First-principles data

Task: estimate the DFT-PBEsol result for ZnRu2W (Fm-3m, #225).
Answer: density of states within about 0.2 eV of the Fermi level 0.159 states/eV per atom, mean Fermi velocity 4.982 10⁵ m/s, Drude plasma energy (mean over directions) 2.861 eV and resistivity times mean free path, ρλ (mean over directions) 32.73 10⁻¹⁶ Ω m²

Task: estimate the DFT-HSE06 result for TaSi3CGe3 (Pmm2, #25).
Answer: density of states within about 0.2 eV of the Fermi level 0.263 states/eV per atom

Q: What does DFT-HSE06 give for Ga2ZnMgSr (I-4m2, #119)?
A: The density of states within about 0.2 eV of the Fermi level is 0.353 states/eV per atom.

Q: What does DFT-PBEsol give for CuAl7 (P4/mmm) (on the lattice of AgAl7) (remark: doubtful)?
A: The density of states within about 0.2 eV of the Fermi level is 0.375 states/eV per atom.

Q: What does DFT-PBEsol give for TaP (Pnma)?
A: The density of states within about 0.2 eV of the Fermi level is 0.317 states/eV per atom.

Q: What does DFT-HSE06 give for Pd2Zr (I4/mmm, #139) (at the lattice parameters of TiPd2)?
A: The density of states within about 0.2 eV of the Fermi level is 0.472 states/eV per atom.

Task: estimate the BEEF-vdW result for SnLu4C2As (P-6m2, #187).
Answer: density of states within about 0.2 eV of the Fermi level 0.241 states/eV per atom

Task: estimate the r2SCAN+rVV10 result for AlInY2 (Amm2, #38).
Answer: density of states within about 0.2 eV of the Fermi level 0.816 states/eV per atom

Task: estimate the r2SCAN+rVV10 result for NiMnCo2B2 (Fmm2, #42).
Answer: density of states within about 0.2 eV of the Fermi level 0.297 states/eV per atom, spin polarisation near the Fermi level -26.98 % and largest spin moment on one atom 3.157 μB

Task: estimate the DFT-PBEsol result for BeSe2 (C2/m, #12).
Answer: density of states within about 0.2 eV of the Fermi level 0.218 states/eV per atom and mean Fermi velocity 4.463 10⁵ m/s

Q: What does DFT-HSE06 give for AgRh3 (Cmmm, #65) (at the lattice parameters of Pd3Ag)?
A: The density of states within about 0.2 eV of the Fermi level is 0.968 states/eV per atom and the mean Fermi velocity is 4.602 10⁵ m/s.

Q: What does DFT-HSE06 give for GeSi6C (P3m1) (+1.5% biaxial strain in the (0001) plane)?
A: The density of states within about 0.2 eV of the Fermi level is 0.030 states/eV per atom, the energy relative to the unstrained cell is 5.779 meV/atom and the mean in-plane stress, positive in tension is 3.374 GPa.